DFT results

We ran rVV10 on C4Cl3CoO4Ge (No. 146) (under 2 GPa pressure) and found that its CBM effective mass is 1.79 m0.

When Cu2HgSiS4 (No. 121) (under 6 GPa pressure) is calculated with OFR2, the atomic volume is 17.8 Å³ per atom.

We ran DFT (LDA) on Fe4CoPd2Ni (I4/mmm) (+2.4% biaxial strain in the (001) plane, other dimensions held) and found that its magnetization M is 1.72 μB/atom.

When MoCr3 (No. 63) is calculated with DFT (PBEsol), the atomic volume is 12.3 Å³ per atom.

When MgHgSn2Sb4 (No. 82) is calculated with DFT (PBEsol), the atomic volume is 34.3 Å³ per atom.

We ran r2SCAN+D3(BJ) on Nb2Re2S7Te (No. 6) and found that its CBM effective mass is 1.28 m0.

When Sr2Te3 (No. 2) is calculated with MGGAC (remark: doubtful), the m_h* (harmonic average over directions) is 0.786 m0.

When Sr3Bi2O8 (No. 166) is calculated with hybrid DFT (HSE06), the atomic volume is 17.0 Å³ per atom.